Simulation summary

When Cl vacancy in BaPtCl6 (space group C2/c) (site 8f at 0.02 0.19 0.95, in equilibrium with the phases into which the crystal would decompose) is calculated with r2SCAN+rVV10 with HSE06 band edges, the formation energy with the Fermi level at midgap is 1.00 eV.
When the point defect Sm(Pr) in Pr2O2Te (space group No. 139) (in the growth environment that most promotes this defect) is calculated with r2SCAN with HSE06 band edges, the formation energy with the Fermi level at midgap is 0.10 eV.
When S on O's site in MoO3-II (space group P21/m) (site 2e at 0.6 0.25 0.18, in equilibrium with the phases into which the crystal would decompose) is calculated with r2SCAN+rVV10 with HSE06 band edges, the formation energy with the Fermi level at midgap is 3.18 eV.
When the point defect Ni(V) in Sr2VN3 (space group No. 15) (in the growth environment that most promotes this defect) is calculated with r2SCAN with HSE06 band edges (remark: further charges may be stable), the formation energy with the Fermi level at midgap is 2.55 eV.
When the point defect Va(Te) in ZnBeTe2 (space group No. 31) (Wyckoff site 2a, (x, y, z) = (0, 0.1, 0.38), atomic chemical potentials minimizing the defect formation energy) is calculated with r2SCAN+rVV10 with HSE06 band edges (remark: further charges may be stable), the formation energy with the Fermi level at midgap is 2.15 eV.
When the point defect Cl(O) in Sn3O4 (space group No. 135) (Wyckoff site 8g, x = 0.33, y = 0.83, z = 0.25, growth conditions minimizing the defect's E_form) is calculated with r2SCAN with HSE06 band edges (remark: further charges may be stable), the formation energy with the Fermi level at midgap is 1.42 eV.
When the point defect B(Si) in CaAlSiO4F (space group No. 15) (in the growth environment that most promotes this defect) is calculated with r2SCAN with HSE06 band edges (remark: further charges may be stable), the formation energy with the Fermi level at midgap is 0.79 eV.